When a defect pair of a carbon substitutional on nitrogen and a carbon substitutional on nitrogen in wurtzite AlN (charge +3, Cs symmetry) is calculated with PBEsol at r2SCAN's lattice, the d(C–C) at the defect is 1.352 Å.